Calculated properties

r²SCAN+rVV10 gives a substrate-free HfO2 film with a thickness of 6 cation layers, cut parallel to the (001) plane of the polar Pca21 crystal (polar axis c, in-plane lattice relaxed, with areas as cut, with 1 × (OH⁻ added on the positive face and H⁺ added on the negative face) per 26 Å² cell) (remark: not checked against measurements) a percent change in the distance between cation planes 1 and 2 with respect to the bulk (counting from the positively polarized surface) of -3.9 %, a percent change in the distance between cation planes 2 and 3 with respect to the bulk (counting from the positively polarized surface) of -0.2 %, a percent change in the distance between cation planes 3 and 4 with respect to the bulk (counting from the positively polarized surface) of -0.3 %, a percent change in the distance between cation planes 4 and 5 with respect to the bulk (counting from the positively polarized surface) of 0.6 % and a percent change in the distance between cation planes 5 and 6 with respect to the bulk (counting from the positively polarized surface) of -1.2 %.
r²SCAN+rVV10 gives a slab model of the monoclinic Hf0.5Zr0.5O2 (-101) surface (P21/c, free-standing, 8 cation layers) (Hf and Zr in alternate planes, with 1 HCl taken up on each face per 35 Å² cell) (remark: not checked against measurements) a relative change in interlayer spacing from the bulk value for cation layers 1 and 2 (layer 1 at the surface, mean of the two faces) of -5.4 %, a relative change in interlayer spacing from the bulk value for cation layers 2 and 3 (layer 1 at the surface, mean of the two faces) of 3.5 %, a relative change in interlayer spacing from the bulk value for cation layers 3 and 4 (layer 1 at the surface, mean of the two faces) of 0.4 % and a relative change in interlayer spacing from the bulk value for cation layers 4 and 5 (layer 1 at the surface, mean of the two faces) of 0.0 %.
r²SCAN+rVV10 predicts that a T-phase (P42/nmc) ZrO2 (101) film with 3 layers of metal ions and vacuum on both sides (indexed on a 3.6 × 3.6 × 5.2 Å cell, with 4 H2O taken up on each face per 45 Å² cell) (remark: not checked against measurements) has a relative change in interlayer spacing from the bulk value for cation layers 1 and 2 (layer 1 at the surface, mean of the two faces) of 1.5 %.